Formula & Space group & Case & Functional & Surface energy [J/m²] \\
\hline
Pd2Al(101) surface & I4/mmm, #139 & d_slab = 14.1 Å & r2SCAN meta-GGA & 1.8 \\
Ti3Ta2Ru4Co & P4mm & (110) surface, 6.4 Å film & PET-OMat-S (machine-learned potential) & 2.2 \\